Within PBEsol, from the optical spectrum, the Sc-Os-Ir compound ScOsIr₆ (Fm3̄m) (wavelength: 633, thickness: 10) is found to have a free-carrier plasma energy of 6.60 eV. the Zr-Ta-Ni compound ZrTaNi₆ (P6̄m2) was studied in r²SCAN, where its r2SCAN resistivity of a square wire of width 8 nm at room temperature equals 28.3 μΩ·cm. indium gallium telluride (InGaTe₅) (I4̄) (gap: own, wavelength: 589, thickness: 500) was studied in r²SCAN+rVV10 with independent particles and r²SCAN+rVV10's gap, where its independent-particle electronic dielectric constant equals 14.20. lead bismuth selenide (PbBi₂Se₄) (R3̄m) was studied in HSE, where its calculated minimum vertical gap between the valence and conduction bands equals 0.90 eV and its calculated energy gap including spin-orbit interaction equals 0.21 eV. When it is measured, the band gap is 0.32 eV.